Simulation summary

According to PBEsol ΔSCF on r2SCAN+rVV10 geometries, a C atom (in C9H17HfN2; bonded to 3 H and N; one of 4 alike) of the adsorbed product of the step O-H* + HfCp(NMe2)3 → O-Hf(C5H5)(NMe2)2* + HNMe2 on hydroxylated α-cristobalite SiO2(101) (single silanols, 4.9 OH/nm²) (areal coverage of 0.61 per square nanometer) (remark: not checked against measurements; the product may have lower forms) has a C 1s core-level shift relative to C bonded to 3 H and one N in gas-phase CpHf(NMe2)3 of 0.34 eV.

At the RPBE ΔSCF on r2SCAN+rVV10 geometries level, a C atom (in C8H10O2Ru; bonded to O and Ru, and to 3 Mo of the surface; one of 2 alike) of the adsorbed product of the step Ru(dmbd)(CO)3 → Ru(dmbd)(CO)2* + CO* (dmbd = 2,3-dimethylbutadiene) on bare Mo(110) (coverage 0.89 per nm²) (remark: not checked against measurements; the product may have lower forms) shows a C 1s core-level shift (CLS), vacuum-referenced by adding the adsorbate-free surface's work function, from the C with bonded neighbors O and Ru in gaseous Ru(dmbd)(CO)3 of -3.64 eV.

At the RPBE ΔSCF on r2SCAN+rVV10 geometries level, a C atom (bonded to 3 H and N; one of 4 alike) of intact adsorbed Zr(NEtMe)4 on bare CoSi2(111), ending in a Si-Co-Si trilayer (coverage 0.91 per nm²) (remark: not checked against measurements) shows a core-level C 1s binding-energy shift (relative to C bonded to 3 H and N in gaseous Zr(NEtMe)4, after adding the adsorbate-free surface's work function) of -0.36 eV.

According to RPBE ΔSCF on r2SCAN+rVV10 geometries, a C atom (in C4F4; bonded to 2 C, and to Ni and Al of the surface) of reacted hexafluorobutadiene (split into 2 × F (on Al) and C4F4 (on Al and Ni)) on clean NiAl(110) (areal coverage of 1.08 per square nanometer) (remark: not checked against measurements; other products may be lower) has a core-level C 1s binding-energy shift (relative to C bonded to 2 C and F in gaseous C4F6, after adding the adsorbate-free surface's work function) of -5.08 eV.

According to PBEsol ΔSCF on r2SCAN geometries, O-site C (CO) in HfO4Zr in #7 (polar orthorhombic phase, Hf and Zr in alternate (001) planes, charge +2, on the O site with 2 Hf at 2.12 to 2.24 Å and 2 Zr at 2.15 to 2.26 Å, atom: C with 2 O at 1.48 to 1.50 Å, 1 Hf at 2.18 Å and 2 Zr at 2.22 to 2.81 Å, part of the defect) (remark: such values missed their lab check) has a C 1s core-level binding energy shift relative to substitutional C on the O site in charge state -2 of 4.96 eV.

According to HSE06 ΔSCF on r2SCAN+rVV10 geometries, a C atom (in C4F4; bonded to 2 F and C, and to O of the surface) of reacted hexafluorobutadiene (split into C4F4 (on O and Zr) and 2 × F (on Zr)) on bare monoclinic ZrO2(-111) (coverage 0.75 per nm²) (remark: not checked against measurements; other products may be lower) has a C 1s core-level shift with respect to C bound to 2 F and another C in gaseous C4F6 of 0.13 eV.

At the PBEsol ΔSCF on r2SCAN geometries level, the H-O pair (H_i–O_i) in 4H-CSi (4H polytype, charge -1, atom: C with 1 O at 1.41 Å and 3 Si at 1.85 to 1.86 Å, 1.4 Å from the defect) (remark: such values missed their lab check) shows a C 1s binding energy shift with respect to the corresponding site in the pristine bulk of 0.61 eV and a C 1s core-level shift with respect to the site-averaged pristine bulk value of 0.63 eV.

According to PBEsol ΔSCF on r2SCAN+rVV10 geometries, a C atom (in C5H5Mg; bonded to H, 2 C and Mg; one of 5 alike) of reacted MgCp2 (split into C5H5Mg (on Al and Ru) and C5H5 (on Ru)) on bare RuAl(110) (coverage 1.00 per nm²) (remark: not checked against measurements; other products may be lower; a charge-transfer final state, so the main line may lie higher) has a core-level C 1s binding-energy shift (relative to C bonded to H, 2 C and Mg in gaseous MgCp2, after adding the adsorbate-free surface's work function) of -0.98 eV.

According to RPBE ΔSCF on r2SCAN+rVV10 geometries, a C atom (in C5H5; bonded to H and 2 C, and to Si of the surface) of reacted MgCp2 (split into C5H5Mg (on Ni) and C5H5 (on Ni and Si)) on bare Pnma-NiSi(010) (shortest cell edge along b) (areal coverage of 0.89 per square nanometer) (remark: not checked against measurements; the thin slab distorts; the surface is metastable, as it has a lower form; other products may be lower) has a core-level C 1s binding-energy shift (relative to C bonded to H, 2 C and Mg in gaseous MgCp2, after adding the adsorbate-free surface's work function) of -1.01 eV.

According to r2SCAN ΔSCF on r2SCAN+rVV10 geometries, a C atom (in C2H6N; bonded to 3 H and N; one of 2 alike) of reacted SiMe2(NMe2)2 (split into C4H12NSi (on Al and N) and C2H6N (on Al)) on clean AlN(10-10) (areal coverage of 1.08 per square nanometer) (remark: not checked against measurements; other products may be lower) has a ΔEb(C 1s) vs. C bound to 3 H and one N in gaseous (CH3)2Si[N(CH3)2]2 of -0.83 eV, an initial-state contribution to the C 1s core-level shift relative to C bonded to 3 H and N in gas-phase SiMe2(NMe2)2 of 0.51 eV and a relaxation part of the C 1s BE shift with respect to C bonded to 3 H and one N in gas-phase BDMADMS of -1.34 eV.

According to PBEsol ΔSCF on r2SCAN+rVV10 geometries, a C atom (in CH3; bonded to 3 H, and to Al of the surface; one of 2 alike) of reacted AlMe3 (split into CH3Al (on O) and 2 × CH3 (on Al)) on clean α-Al2O3(0001) surface (areal coverage of 0.73 per square nanometer) (remark: not checked against measurements; other products may be lower) has a C 1s CLS (reference: C bonded to 3 H and Al in TMAl gas) of -1.76 eV.

According to RPBE ΔSCF on r2SCAN+rVV10 geometries, a C atom (in C8H10O2Ru; bonded to 3 C and Ru; one of 2 alike) of the adsorbed product of the step Ru(dmbd)(CO)3 → Ru(dmbd)(CO)2* + CO* (dmbd = 2,3-dimethylbutadiene) on bare (110)-oriented tungsten surface (areal coverage of 0.88 per square nanometer) (remark: not checked against measurements; the product may have lower forms; a charge-transfer final state, so the main line may lie higher) has a core-level C 1s binding-energy shift (relative to C bonded to 3 C and Ru in gaseous Ru(dmbd)(CO)3, after adding the adsorbate-free surface's work function) of -1.84 eV.

According to RPBE ΔSCF on r2SCAN+rVV10 geometries, a C atom (in C4H12N, which has no bond to the surface; bonded to 2 H, N and C) of reacted BuNH2 (turned into C4H12N (with H from the slab, with no bond to the surface)) on TiN(111), with a full layer of O in the places of the next N, and H on one O in three (coverage 1.08 per nm²) (remark: not checked against measurements; an idealized termination; other products may be lower; a charge-transfer final state, so the main line may lie higher) has a core-level C 1s binding-energy shift (relative to C bonded to 2 H, N and C in gaseous BuNH2, after adding the adsorbate-free surface's work function) of 0.05 eV.

At the r2SCAN ΔSCF on r2SCAN+rVV10 geometries level, a C atom (bonded to 3 H and C) of intact adsorbed BuNH2 on a-Si3N4 with 4.3 NH2 sites and 4.3 NH sites per nm² of surface (areal coverage of 0.86 per square nanometer) (remark: not checked against measurements; one small patch, and a learned potential made the glass; the surface is metastable, as it has a lower form; a bond of the surface opens) shows a core-level C 1s binding-energy shift (relative to C bonded to 3 H and C in gaseous BuNH2) of -0.46 eV, an initial-state part of the C 1s shift (relative to C bonded to 3 H and C in gaseous BuNH2) of 0.30 eV and a final-state (screening) part of the C 1s shift (relative to C bonded to 3 H and C in gaseous BuNH2) of -0.76 eV.

According to r2SCAN ΔSCF on r2SCAN+rVV10 geometries, a C atom (bonded to H and 2 C; one of 3 alike) of intact adsorbed pyridine on clean, dimerized Si0.5Ge0.5(100) with p(2x2) dimer buckling (areal coverage of 0.82 per square nanometer) (remark: not checked against measurements; one random arrangement of the alloy; less sure, as electrons probably drifted into a level that the hole pulls down) has a core-level C 1s binding-energy shift (relative to C bonded to H and 2 C in gaseous pyridine, 1.39 and 1.39 Å from its heavy neighbours) of -0.26 eV and a final-state (screening) part of the C 1s shift (relative to C bonded to H and 2 C in gaseous pyridine, 1.39 and 1.39 Å from its heavy neighbours) of -2.14 eV.

According to RPBE ΔSCF on r2SCAN+rVV10 geometries, a C atom (in C2H5; bonded to 2 H and C, and to 2 Ru of the surface) of the adsorbed product of the step ZnEt2 → ZnEt* + Et* on Ru(0001) slab with an ordered (2×2) overlayer of O adatoms in threefold hcp positions (¼ monolayer) (areal coverage of 0.99 per square nanometer) (remark: not checked against measurements; the product may have lower forms) has a ΔBE (C 1s, adsorbate-free surface WF added) vs. C bonded to 3 H and C in DEZn gas of -1.45 eV.